{"compound": "orthorhombic CrVO4", "space_group": "Cmcm, No. 63", "method": "r²SCAN+U", "shear modulus [GPa]": 63, "elastic modulus [GPa]": 159}
{"compound": "Ta9TlGaTe4", "space_group": "P4/mmm, No. 123", "method": "DFT (r2SCAN)", "compression modulus [GPa]": 65}
{"compound": "Lu2Mg2Si2Te (01-18) surface", "space_group": "R-3m, No. 166", "method": "r²SCAN+rVV10", "surface energy γ [J m⁻²]": 0.93}
{"compound": "Cs2CaCl4 (100) surface", "space_group": "I4/mmm, No. 139", "method": "DFT (r2SCAN)", "surface energy γ [J m⁻²]": 0.20}
{"compound": "ScBO", "space_group": "P-3m1, No. 164", "method": "DFT (r2SCAN)", "magnetic moment [μ_B/atom]": 0.00}
{"compound": "Zn2GeO4", "space_group": "R-3, No. 148", "method": "r²SCAN+rVV10", "crystallographic density D_x [g/cm^3]": 4.82, "energy relative to the most stable decomposition products [meV atom⁻¹]": 38, "cohesive energy (E_coh) [eV/atom]": 4.46, "lab value": "density 4.823 g/cm³ (R-3)"}
{"compound": "BeReON2H", "space_group": "R3m, No. 160", "method": "r²SCAN+rVV10", "volume per atom [Å³ per atom]": 8.1}
{"compound": "CrTi3O8", "space_group": "Cmmm, No. 65", "method": "hybrid DFT (HSE06)", "magnetic moment [μ_B/atom]": 0.00}
{"compound": "La2CoSnO6", "space_group": "P21/c, No. 14", "method": "r²SCAN+U", "crystallographic density D_x [g/cm^3]": 6.97, "energy relative to the most stable decomposition products [meV atom⁻¹]": -5}
{"compound": "Cs2MgP2S6", "space_group": "P21/c, No. 14", "method": "r²SCAN+rVV10", "magnetic moment [μ_B/atom]": 0.00}
{"compound": "Li3Zr2Ir4Te12", "space_group": "P2/m, No. 10", "method": "r²SCAN+D4", "crystallographic density D_x [g/cm^3]": 8.16, "energy relative to the most stable decomposition products [meV atom⁻¹]": 48, "density of states at the Fermi energy [per eV per atom]": 0.38}
{"compound": "Bi3O4I", "space_group": "P4/mmm", "method": "r²SCAN+rVV10", "magnetic moment [μ_B/atom]": 0.00}
{"compound": "Sc2Zr2GeS8", "space_group": "C2/m, No. 12", "method": "DFT (r2SCAN)", "crystallographic density D_x [g/cm^3]": 3.34, "energy relative to the most stable decomposition products [meV atom⁻¹]": 30, "cohesive energy (E_coh) [eV/atom]": 5.30}
{"compound": "MnFe2Al2", "space_group": "Cmmm, No. 65", "method": "DFT (r2SCAN)", "crystallographic density D_x [g/cm^3]": 5.60, "energy relative to the most stable decomposition products [meV atom⁻¹]": 59, "cohesive energy (E_coh) [eV/atom]": 4.16, "density of states at the Fermi energy [per eV per atom]": 0.45}
{"compound": "HgZnGa3As3Se2", "space_group": "R3m, No. 160", "method": "r²SCAN+rVV10", "magnetic moment [μ_B/atom]": 0.00}
{"compound": "LaNb3O9 (110) surface", "space_group": "C2/m, No. 12", "method": "DFT (r2SCAN)", "surface energy γ [J m⁻²]": 1.07}
{"compound": "Mn3FeCo4", "space_group": "R-3m", "method": "r²SCAN, from the Fermi surface", "⟨ω_p⟩ [eV]": 3.12}
{"compound": "Mg18GeSe6S13", "space_group": "P1, No. 1", "method": "evGW0", "theoretical energy gap [eV]": 3.61}
{"compound": "Rb3Mg2BrCl6", "space_group": "I4/mmm, No. 139", "method": "r²SCAN+rVV10", "shear modulus [GPa]": 14, "elastic modulus [GPa]": 35}
{"compound": "SrRuO3(O2)", "space_group": "P-1, No. 2", "method": "r²SCAN+U", "maximum atomic magnetic moment μ_max [μB]": 1.58, "μ_0M_s [T]": 0.00, "lowest energy among non-FM spin configurations, referenced to FM [meV per magnetic atom]": -106}
{"compound": "CaLaBiHfO6", "space_group": "R3, No. 146", "method": "DFT (r2SCAN)", "compression modulus [GPa]": 116}
{"compound": "Bi2Zr9N6", "space_group": "P-62m, No. 189", "system": "interstitial He (He_i)", "method": "DFT (r2SCAN)", "He binding energy (one added atom) [eV]": -0.83, "lattice volume expansion due to a single helium interstitial [Å^3]": 2.8, "difference in total cell magnetic moment (with minus without one interstitial He atom) [μB]": -0.18}
{"compound": "wurtzite AgBr", "space_group": "P63mc", "method": "r²SCAN+rVV10", "magnetic moment [μ_B/atom]": 0.00}
{"compound": "AgAl11O17", "space_group": "P63/mmc, No. 194", "system": "neutral O vacancy (VO), O-rich conditions", "method": "DFT (r2SCAN)", "ΔE_f [eV]": 5.80}